Crystal & Space group & System & Method & Remark & Result \\
\hline
Cr2Se2ClI & Pmm2 & sheet, 1 layer & revTPSS & doubtful & electron affinity χ 5.83 eV \\
Ni8N & Fm-3m & Fe substituting for Ni (13-fold site), 1 of 32 replaced & r2SCAN & - & a-axis lattice constant 7.156 angstrom; d_avg (doped site to nearest atom) 1.904 angstrom; ΔV/V (per-atom volumes) 0.385 % \\
Sn4Cu4Au3Pd & I4mm & - & PBEsol & - & formation energy per atom -0.16 eV/atom \\
(110)-oriented Mo2NbTa surface & P4/mmm & film thickness 4.5 Å & r2SCAN+SOC & - & calculated band gap 0.00 eV \\
Ag3LiCl4 & I-42m & - & SOGGA & - & calculated band gap 1.74 eV \\
(110)-oriented AlWO4 surface & C2/m & film thickness 9.7 Å & HSE03 & - & electron affinity χ 3.99 eV \\
Zn3HgS3Te & P3m1 & - & HSE06 & - & calculated minimum direct energy gap 0.721 eV \\
WMo3Ru12 & P-6m2 & neutral Mo-on-Ru antisite (next to 3 Mo, 8 Ru and 1 W), 48-atom cell & r2SCAN & - & mean radial shift ⟨Δr⟩ of the defect's first neighbours (negative if inward) 0.022 angstrom; maximum change in position of a host atom 0.109 angstrom \\
alpha-Rb2Te & - & - & PBEsol & - & V/N 44.7 A^3/atom \\
PtHfSi & Pnma & Mn substituting for Pt, 1 of 8 replaced & r2SCAN & - & calculated energy of the lowest unoccupied state relative to the highest occupied state 0.000 eV \\
Zr6FeSn2 & P-62m & - & r2SCAN & - & electronic DOS in a window of about ±0.4 eV centered on the Fermi energy 0.967 states/eV per atom \\
Sn6Al2Zn8Sr3Ba & Fmm2 & - & r2SCAN & - & ΔE_mix vs. P-4m2 Ba2Zn4AlSn3 and P-4m2 Sr2Zn4AlSn3 2.542 meV per atom \\